Compound, Symmetry, System, Functional, Result, experimental value
CoPdSi2, Pmc21, -, GGA-PBEsol, lowest optical phonon frequency at Γ (imaginary shown as negative) 129.9 cm-1, -
Ag2LiSbSe4, "I-42m, tetragonal", -, PET-OMAD-S+D3(BJ) (machine-learned potential), lowest optical phonon frequency at Γ (imaginary shown as negative) 26.48 cm-1, -
HgSnSTe, R3m, -, SevenNet-l3i5 (machine-learned potential), lowest optical phonon frequency at Γ (imaginary shown as negative) -57.70 cm-1, -
MoCo3B2, "P6/mmm, hexagonal", -, HSE06 hybrid DFT, lowest optical phonon frequency at Γ (imaginary shown as negative) 75.82 cm-1, -
ScAlN2, "R-3m, rhombohedral", -, PET-MAD-S 1.6 (machine-learned potential), lowest optical phonon frequency at Γ (imaginary shown as negative) 243.2 cm-1, -
Na2FeC5N6H4O3, Pnnm, -2% biaxial strain in the (001) plane, GGA-PBEsol, lowest optical phonon frequency at Γ (imaginary shown as negative) -33.98 cm-1; mean clamped-ion dielectric constant 2.587; polarization-averaged long-wavelength refractive index 1.608, "unstrained Na2FeC5N6H4O3 (orthorhombic, Pnnm): refractive index 1.605 (at 589 nm, greatest principal value)"
Ge5S3Te2, Immm, -, GGA-PBEsol, lowest optical phonon frequency at Γ (imaginary shown as negative) -120.3 cm-1, -
ScBN2, "R3m, rhombohedral", -, GGA-PBEsol, lowest optical phonon frequency at Γ (imaginary shown as negative) 165.0 cm-1, -
perovskite KZnF3, Pm-3m, -1.2% biaxial strain in the (110) plane, GGA-PBEsol, lowest optical phonon frequency at Γ (imaginary shown as negative) 115.7 cm-1; mean clamped-ion dielectric constant 2.408; polarization-averaged long-wavelength refractive index 1.552, "unstrained KZnF3 (Pm-3m): refractive index 1.53 (at 589 nm); unstrained KZnF3 (cubic perovskite, Pm-3m): electronic permittivity 2.34"
Nb7Co, Pm-3, -, MACE-MPA-0 (machine-learned potential), lowest optical phonon frequency at Γ (imaginary shown as negative) 111.7 cm-1, -
LaAlB2O6, R-3, -, MACE-MPA-0 (machine-learned potential), lowest optical phonon frequency at Γ (imaginary shown as negative) 84.77 cm-1, -
Hf2V3Rh, "R-3m, rhombohedral", -, PET-OMAD-S (machine-learned potential), lowest optical phonon frequency at Γ (imaginary shown as negative) 117.1 cm-1, -
Nb3Cu, Cmmm, -, SevenNet-0 (machine-learned potential), lowest optical phonon frequency at Γ (imaginary shown as negative) 58.98 cm-1, -
C10H2Cl2O2S2, "P21/c, monoclinic", at 6 GPa, PET-OMat-S+D3(BJ) (machine-learned potential), lowest optical phonon frequency at Γ (imaginary shown as negative) 25.17 cm-1, -
Nb2Mo5, "R-3m, rhombohedral", -, PET-OMat-S (machine-learned potential), lowest optical phonon frequency at Γ (imaginary shown as negative) 165.9 cm-1, -
Ru3Ni2Cu, "P4mm, tetragonal", -, PET-OMat-S (machine-learned potential), lowest optical phonon frequency at Γ (imaginary shown as negative) 89.56 cm-1, -
tetragonal CHN, I4mm, at 1.5 GPa, r2SCAN+D3(BJ), lowest optical phonon frequency at Γ (imaginary shown as negative) 255.9 cm-1, -
Ga4Al3P2As5, "Imm2, orthorhombic", -, PET-MAD-S 1.6 (machine-learned potential), lowest optical phonon frequency at Γ (imaginary shown as negative) 51.36 cm-1, -
CuInSn, "F-43m, cubic", -, GGA-PBEsol, lowest optical phonon frequency at Γ (imaginary shown as negative) 121.8 cm-1, -
HfIrCu, "Cmcm, orthorhombic", -, HSE06 hybrid DFT, lowest optical phonon frequency at Γ (imaginary shown as negative) 82.86 cm-1, -
Ta4V3, "P6/mmm, hexagonal", -, GGA-PBEsol, lowest optical phonon frequency at Γ (imaginary shown as negative) 104.9 cm-1, -
C6H2Cl2O4, "P21/c, monoclinic", at 3 GPa, rVV10, lowest optical phonon frequency at Γ (imaginary shown as negative) 83.23 cm-1, -
CdHgSSe, "P3m1, trigonal", -0.8% biaxial strain in the (0001) plane, r2SCAN meta-GGA, lowest optical phonon frequency at Γ (imaginary shown as negative) 26.09 cm-1, -
Sc2Ni6B, "Fm-3m, cubic", -, PET-OMat-S (machine-learned potential), lowest optical phonon frequency at Γ (imaginary shown as negative) 110.2 cm-1, -
Lu4CSeS, "Imma, orthorhombic", -, PET-MAD-S 1.6 (machine-learned potential), lowest optical phonon frequency at Γ (imaginary shown as negative) 72.92 cm-1, -
TaRhCoCu, "F-43m, cubic", -, MACE-MPA-0 (machine-learned potential), lowest optical phonon frequency at Γ (imaginary shown as negative) 154.3 cm-1, -
NaAgO2, Cmcm, -, GGA-PBEsol, lowest optical phonon frequency at Γ (imaginary shown as negative) 69.00 cm-1, -
MgZr3P, Pm-3m, -, GGA-PBEsol, lowest optical phonon frequency at Γ (imaginary shown as negative) 57.50 cm-1, -
VWB2, "Amm2, orthorhombic", -, PET-OMat-S (machine-learned potential), lowest optical phonon frequency at Γ (imaginary shown as negative) 218.7 cm-1, -
Mg2ZnHg3O6, C2/m, -, MACE-MPA-0 (machine-learned potential), lowest optical phonon frequency at Γ (imaginary shown as negative) 76.88 cm-1, -
Sr2Au2Bi, Immm, -, GGA-PBEsol, lowest optical phonon frequency at Γ (imaginary shown as negative) 41.00 cm-1, -
Ta5W2, "C2/m, monoclinic", -, GGA-PBEsol, lowest optical phonon frequency at Γ (imaginary shown as negative) 99.78 cm-1, -